LaPd2GeP (I4mm) | DFT (r2SCAN) | unscreened Drude plasma energy: 4.57 eV | lowest of the three principal unscreened plasma energies: 4.16 eV | energy of the lowest plasmon mode: 14.49 eV | solar-weighted absorptance of an optically thick sample: 49 % | T_lum (film thickness 10 nm): 32 % | hyperbolic spectral bandwidth Δ(ħω): 0.00 eV
Mo2RhPt (Pmm2) | DFT (r2SCAN) | spectral reflectance R(λ) at 450 nm: 64 % | spectral reflectance R(λ) at 550 nm: 60 % | spectral reflectance R(λ) at 633 nm: 59 % | spectral reflectance R(λ) at 650 nm: 59 %
C₁₁H₁₆N₄O₅ (P2₁, no. 4) | r²SCAN+rVV10 | effective electron mass in the a direction: 2.3 m_e
Ti₇Rh₄Ir₂B₈ (Pm, no. 6) | DFT (r2SCAN) | E_form: -0.93 eV per atom